| Compound | Case | Theory | Remark | Result |
|---|---|---|---|---|
| clean (110) facet of RuAl | ordered monolayer of the amine C6H7N (R-NH2 → RNH2*, R = phenyl), grafting density 3.99 molecules/nm², 2 per simulation cell | BEEF-vdW on rev-vdW-DF2 geometries | not checked against measurements; r2SCAN+rVV10's magnetism here may be an artefact | reaction energy per molecule (from the uncoated surface and the gas, negative if favourable) -0.35 eV; work function of the uncoated surface 4.92 eV |
| α-cristobalite SiO₂(101) surface with 4.9 single silanol groups per nm² | band of the Si-O stretch of O bonded to Hf and Si (mixed with the Hf-O stretch of O bonded to Hf and Si; one mode per cell) at the reacting site after the step O-HfI3* + H2S → O-HfI2(SH)* + HI (earlier: HfI4 binds at O-H and loses I as HI), in-plane cell area of 1.6 nm² | r2SCAN+rVV10 | such values missed their lab check in r2SCAN+rVV10; the product may have lower forms | harmonic wavenumber 1025 cm-1; harmonic wavenumber with D in place of H 1027 cm-1 |
| the reaction Ir(acac)(CO)2* → Ir(CH3C(O)CC(CH3)O)(CO)2* + H* on Ir(111) precovered with 7.4 O per nm² | 1.61 nm² cell, acac: acetylacetonate | harmonic transition-state theory on r2SCAN+rVV10//rev-vdW-DF2 | the same calculation in rev-vdW-DF2 missed its lab check on clean surfaces' barriers; the barrier may be far too high, as the path may not begin at the reactant's lowest pose; may be too fast, as any rise to the separated fragments isn't counted | log10 of the forward rate constant in s⁻¹ (200 °C) -2.2; log10 of the forward rate constant in s⁻¹ (300 °C) 0.3; log10 of the forward rate constant in s⁻¹ (400 °C) 2.1 |
| wurtzite aluminium nitride | C dopant on a N site complexed with a Be dopant on an Al site, Q = +1, S = 1/2, point group ~Cs | r2SCAN on HSE06 geometries | this charge is never the stable one | net spin on all the Al atoms 0.17 electrons; net spin on all the Be atoms -0.01 electrons; net spin on all the C atoms 0.56 electrons; net spin on all the N atoms 0.27 electrons |